Simulation summary

Mg1 Ni1 P1 (space group P-6m2, hexagonal) by SevenNet-0 (machine-learned potential) → elastic constant C44 20.75 GPa, Poisson's ratio (Hill average) 0.390, longitudinal speed of sound in a polycrystal 6.282 km/s, transverse speed of sound in a polycrystal 2.672 km/s, elastic Debye temperature 365.8 K